Computed values

According to r2SCAN-D4/SMD//B3LYP-D4, HBr-induced Ti–N bond rupture in the oxidized titanium nitride surface model Ti(OH)3-NHTi(OH)3 under aqueous conditions (pathway with the new ligand coordinating to the metal first, 3 additional explicit waters, preformed etchant complex at 1 mol/L) (remark: this method missed its lab check; the vibrations don't confirm a saddle; includes the metal's uptake of water; the metal may hold too few waters; forms with a further bridge, which can be much lower, were left out) has a first transition-state free energy referenced to the reactants at infinite separation (titanium–bromine bond formation, 25 °C) of -33.3 kJ/mol. According to B2GP-PLYP-D3(BJ)//ωB97X-D3(BJ), the gas-phase dissociative electron attachment e⁻ + SnMe2(SiH3) → SnMe2 + SiH3⁻ (remark: not checked against measurements) has a 0 K thermochemical limit for the reaction of 0.38 eV. According to r2SCAN+rVV10, octafluorocyclobutane adsorbed on amorphous SiO2 with 4.1 Si-CH3 per nm² (adsorbed without dissociation, 0.69/nm²) (remark: one small patch, and a learned potential made the glass) has a surface deformation energy of 0.01 eV, an adsorbate strain energy (distortion/interaction analysis) of 0.00 eV, a ΔE_int of the deformed adsorbate and slab of -0.41 eV and a nonlocal vdW term of the adsorption energy of -0.29 eV. At the HSE06 on r2SCAN geometries level, a Zn atom (bonded to 4 O; 2.66 Å from the defect) at an O vacancy holding two H (charge +2; as one H on metal and a hydroxyl; the missing O was bonded to 4 In; nearest metals In at 2.3 Å, In at 2.3 Å, In at 2.3 Å, In at 2.6 Å and Ga at 3.6 Å) in low-density amorphous InGaZnO4 (5.53 g/cm³) (remark: such values missed their lab check; a learned potential made the glass; the sign means little, as η is near 1) shows a zinc-67 quadrupolar coupling C_Q of -10.5 MHz. At the ωB97X-D3(BJ) level, gaseous SiMe2(NHtBu)⁺ (singlet, cation of: (tert-butylamido)dimethylsilicon) shows a center–ligand internuclear distance R(Si–C) of 1.829 Å, a d(Si–N) of 1.646 Å, a C-Si-C bond angle of 119 deg, a smallest C–Si–N bond angle of 116 deg and a largest C–Si–N bond angle of 125 deg. At the rev-vdW-DF2 level, H2(ads) → 2 H(ads) on mixed-terminated (Al/Ni) NiAl(110) (remark: not checked against measurements) shows a reaction energy relative to isolated adsorbed species, without coadsorbate interactions of -0.57 eV. According to DD-PBE0 on HSE06 geometries, Rh_i in Si (silicon) (net charge 0, spin state S = 1/2, defect symmetry ~C2v) (remark: sensitive to the k-mesh) has an integrated spin density summed over all Rh sites of 0.38 electrons and an integrated spin density summed over all Si sites of 0.63 electrons. At the rev-vdW-DF2 level, CH3C(O)NCH* dissociation to CH3C(O)NC* + H* at the (0001) surface of ruthenium (remark: not checked against measurements) shows a reaction energy relative to isolated adsorbed species, without coadsorbate interactions of -0.27 eV. At the DD-RSH-CAM level, W_i in monoclinic gallium(III) oxide (remark: a lower state may be missing; this method missed its lab check on levels) shows a zero-phonon energy for hole capture at a centre of charge +4 of 3.10 eV, a lattice reorganization energy λ (h⁺ capture, initial q = +4) of 1.10 eV, a mean phonon energy Eph for capture of a hole by the +4 charge state of 83 meV, a Huang–Rhys factor S (lower bound, hole capture, q = +4) of 13.2, a ΔEb (classical, nonradiative hole capture, q = +4) of 0.91 eV and a PL peak position for radiative hole capture by the +4 charge state of 2.00 eV. At the binary-encounter-Bethe (BEB) theory on Hartree-Fock orbitals with an ωB97M-V threshold level, gaseous C6F5 (name: pentafluorophenyl radical) (remark: not checked against measurements; its ionization threshold is unsure) shows an incident electron energy at maximum ionization cross section of 107 eV. According to r2SCAN meta-GGA, N_i in TiSi2 (titanium disilicide) [Fddd] (lowest-energy site, N coordinated by 2 Si and 1 Ti) (remark: rough, from a coarse k-mesh) has a trace of the relaxation volume tensor of 9.6 Å³. According to DD-PBE0 on r2SCAN geometries, an extra Bi atom in amorphous Al2O3 (charge 0, mean over cells' lowest sites) (remark: not checked against measurements; a learned potential made the glass) has an insertion energy relative to an isolated Bi atom of 1.48 eV.